Calculated properties

PBEsol run on W2AuPd3 [Pmm2], under uniaxial strain of +0.8% in the [001] direction finished: minimum optical phonon frequency ω_min at the Γ point (imaginary modes negative) = 72.57 cm⁻¹
PBEsol run on In4GaP3Sb2 [R3m] finished: minimum optical phonon frequency ω_min at the Γ point (imaginary modes negative) = 26.60 cm⁻¹
LDA run on KNaZn2P2 [P4mm], on the lattice of RbNaZn2P2 finished: minimum optical phonon frequency ω_min at the Γ point (imaginary modes negative) = 94.78 cm⁻¹
PBEsol run on Li2Cd2PAs [R3m] finished: minimum optical phonon frequency ω_min at the Γ point (imaginary modes negative) = 58.63 cm⁻¹, orientation-averaged phonon thermal conductivity at 300 K = 4.134 W/(m K), κL perpendicular to c at 300 K = 4.169 W/(m K), phonon thermal conductivity along the c-axis at 300 K = 4.063 W/(m K), lattice thermal conductivity (κxx + κyy + κzz)/3 at 300 K with one isotope per element = 4.202 W/(m K)
r2SCAN run on CsBaIrH6 [F-43m] finished: minimum optical phonon frequency ω_min at the Γ point (imaginary modes negative) = 71.20 cm⁻¹, ε∞ (isotropic average) = 3.369, long-wavelength refractive index n∞ averaged over polarisation directions = 1.836, extraordinary minus ordinary refractive index = 0.000
PET-OMAD-S+D3(BJ) (machine-learned potential) run on Cd2Zn3STe4 [R3m] finished: minimum optical phonon frequency ω_min at the Γ point (imaginary modes negative) = 11.11 cm⁻¹
r2SCAN run on BAl3N2As2 [Cm] finished: minimum optical phonon frequency ω_min at the Γ point (imaginary modes negative) = 105.9 cm⁻¹
MACE-MPA-0 (machine-learned potential) run on CdSn4O5 [I-4m2], on the lattice of CdZn4O5 finished: minimum optical phonon frequency ω_min at the Γ point (imaginary modes negative) = -191.3 cm⁻¹
LDA run on CrB-type ScSi finished: minimum optical phonon frequency ω_min at the Γ point (imaginary modes negative) = 190.1 cm⁻¹
r2SCAN run on Mn2CoGe [F-43m], +4.5% shear, axes [110] and [001] (remark: doubtful: the run may have ended in a false, metastable or unconverged electronic or spin state) finished: minimum optical phonon frequency ω_min at the Γ point (imaginary modes negative) = 131.3 cm⁻¹
PET-MAD-S 1.6 (machine-learned potential) run on rocksalt TaC [Fm-3m], under uniaxial strain of -1.5% in the [111] direction finished: minimum optical phonon frequency ω_min at the Γ point (imaginary modes negative) = 514.0 cm⁻¹
HSE06 run on 15R-SiC, uniaxial strain ∥ [11-20]: +1.6%, transverse dimensions constant finished: minimum optical phonon frequency ω_min at the Γ point (imaginary modes negative) = 168.7 cm⁻¹